DFT results

GaIn2B2As5 (Cm) was studied in N12, where its ΔE$_{mix}$ vs. Cm GaB$_4$As$_5$ and Cm GaIn$_4$As$_5$ equals 173.5 meV/atom.

ScPt$_2$Zn$_3$ (P6/mmm) was studied in DFT (LDA), where its electronic DOS in a window of about ±0.2 eV centered on the Fermi energy equals 0.530 states/eV per atom.

Within DFT-PBEsol, Tl$_3$VSeS$_3$ (R3m) is found to have a one-third of the trace of the high-frequency dielectric tensor of 9.054 and a long-wavelength refractive index n$_∞$ averaged over polarisation directions of 3.009.

Within DFT-r2SCAN, Mg$_4$Te$_3$O (P$\bar{4}$3m) is found to have a volume per atom of 26.3 Å3/atom.

Within DFT-r2SCAN, PdCuAl$_2$ (P4/mmm) (remark: without LO-TO splitting) is found to have a maximum zone-center phonon frequency (no LO-TO splitting) of 316 cm⁻¹.

Within DFT-r2SCAN, PtAuGa (P6$_3$/mmc) (on the lattice of PtNiGa) is found to have a nearest-neighbor distance averaged over all atoms of 2.481 Å and a ⟨d$_{NN}$⟩ (Au site, 3-fold coordination) of 2.367 Å.

Within SCAN+rVV10, Mg$_2$GeSn (I4/mmm) is found to have a volume per atom of 20.7 Å3/atom.

Within DFT-PBEsol, CoCrN$_2$ (P6$_3$mc) is found to have a bulk modulus B$_0$ of 329 GPa.

Within SCAN+rVV10, Pd$_3$PtAl$_8$ (Pm$\bar{3}$m) (remark: doubtful) is found to have an electronic DOS in a window of about ±0.4 eV centered on the Fermi energy of 0.312 states/eV per atom.

Within DFT-r2SCAN, Zr$_2$Ti$_2$SnSb (I4mm) is found to have a formation energy of -0.62 eV atom⁻¹.

Within DFT (LDA), ZrNbAl$_4$ (F$\bar{4}$3m) is found to have a formation energy of -0.42 eV atom⁻¹.

BeO (P42/mnm) was studied in r²SCAN0, where its theoretical bandgap equals 10.41 eV. In experiments on BeO (P63mc), the band gap is 10.6 eV.

In$_4$PAsSb$_2$ (Pmm2) was studied in DFT-PBEsol, where its Debye temperature (elastic) equals 218.6 K.

CaBi2SO3 (Cm) was studied in DFT-PBEsol, where its total (electronic + ionic) dielectric constant equals 18.7.

MgBeGe$_2$As$_4$ (I$\bar{4}$) was studied in DFT-HSE06, where its theoretical bandgap equals 1.28 eV.

Within DFT-r2SCAN, WGe$_5$C$_6$ (C222) is found to have a volume per atom of 12.4 Å3/atom.

Within GFN1-xTB (tight binding), Al$_4$PAs$_3$ (P$\bar{4}$m2) is found to have a volume per atom of 21.6 Å3/atom.

La$_2$Ag$_2$O$_5$ (C2/m) was studied in PET-OMAD-S (machine-learned potential), where its volume per atom equals 15.0 Å3/atom.

Within DFT-PBEsol, Mg$_5$SSe$_4$ (I4/mmm) (+1.5% biaxial strain in the (001) plane) (remark: without LO-TO splitting) is found to have a maximum zone-center phonon frequency (no LO-TO splitting) of 327 cm⁻¹.

Within DFT-PBEsol, SrZn$_5$ (F$\bar{4}$3m) is found to have a minimum optical phonon frequency ω$_{min}$ at the Γ point (imaginary modes negative) of 59.74 cm⁻¹.

Within r²SCAN+D3(BJ), PdPtSn$_2$S$_8$ (P$\bar{1}$) (remark: without LO-TO splitting) is found to have a maximum zone-center phonon frequency (no LO-TO splitting) of 344 cm⁻¹.

Within DFT-PBEsol, TiCu (Pmma) (remark: doubtful: it relaxed to a cell whose proportions differ from the given one's by over 8%) is found to have a total magnetic moment per atom of 0.12 μB/atom.

Within WC, CsBeAs (P$\bar{6}$m2) is found to have a formation energy of -0.35 eV atom⁻¹.

Ca$_2$MgIn$_3$Zn$_4$ (C222) was studied in PET-OMAD-S (machine-learned potential), where its bulk modulus B$_0$ equals 51 GPa.